Computed values

SevenNet-0 (machine-learned potential) gives tetragonal ordered Ca3Mg0.5Cd1.5Al in No. 107 a formation enthalpy of -0.25 eV/atom. PBEsol+DMFT predicts that wurtzite manganese telluride (remark: not the ground state) has a largest long-lived d-shell local moment in the paramagnetic state of 4.826 μ_B and a maximum instantaneous local moment of a d shell of 4.844 μ_B. hybrid DFT (HSE06) predicts that orthorhombic Mo5Pt in No. 65 (on the lattice of V5Pt) has a computed bandgap of 0.00 eV. DFT (r2SCAN) predicts that orthorhombic Na3Ba2CaP2Sb in No. 38 has a direction-averaged optical dielectric constant of 7.699 and a zero-frequency electronic refractive index (directional average) of 2.775. PET-OMat-S (machine-learned potential) predicts that orthorhombic PbZn3SSe3 in No. 25 has a cell volume per atom of 26.1 Å³ per atom. MACE-MPA-0 (machine-learned potential) gives trigonal ordered Mg0.25Cd0.75S0.5Te0.5 in No. 156 (remark: without LO-TO splitting) a maximum zone-center phonon frequency (no LO-TO splitting) of 323 cm^-1. LAK predicts that tetragonal VCuAs in No. 129 has a density of states N(E) averaged over approximately EF ± 0.4 eV of 0.541 states/eV per atom. MACE-MPA-0 (machine-learned potential) predicts that tetragonal Ta3Pd2Zn in No. 99 has an isotropic shear modulus μ (Hill approximation) of 45.52 GPa, an aggregate Young's modulus Y (VRH) of 125.6 GPa, an elastic stiffness c11 of 253.3 GPa, an elastic stiffness c12 of 121.6 GPa, an elastic stiffness c13 of 143.4 GPa and an elastic stiffness c33 of 249.2 GPa.